Calculated properties

We ran DFT (PBE) on the (110) zinc blende Sn0.5Ge0.5 surface (H-terminated 4.4 Å slab) and found that its EA is 3.53 eV.